First-principles data

C3 Mn4 N1 (P-43m)
functional: DFT (r2SCAN)
volume: 10.5 Å^3/atom